Calculated properties

an interstitial O atom near the interface of a SiO2 layer on Si(110) (0.3 Å into the Si from interface 1, bonded to 3 Si at charge +2, bonded to 2 Si at charge 0) was studied in HSE06 (remark: one site in one model; shallow levels aren't counted), where its stable charge across the gap of Si equals 0.00 e.
Within HSE06, a regular Si atom (as a self-trapping site) near the interface of HfO2/SiO2 on Si(001) (0.9 Å into the amorphous SiO2 from interface 3, the second interface of SiO2 with HfO2, at a site bonded to 4 O) (remark: one site in one model; shallow levels aren't counted) is found to have a stable charge across the gap of Si of 0.00 e.
Within HISS, a Si dangling bond (backed by two N and one O) with added O near the interface of Si4O5N2 on Si(001) (1.9 Å into the amorphous Si4O5N2 from interface 1) (remark: one site in one model; shallow levels aren't counted; a lower structure may be missing; the passivant also bonds to other atoms) is found to have a stable charge across the gap of Si of -1 e.
Within HSE06, a Si dangling bond (backed by two Si and one O) with added H near the interface of HfO2 on Si(001) (0.5 Å into the Si from interface 1, the upper (001) face of Si against HfO2) (remark: one site in one model; shallow levels aren't counted; a lower structure may be missing) is found to have a stable charge across the gap of Si of 0.00 e.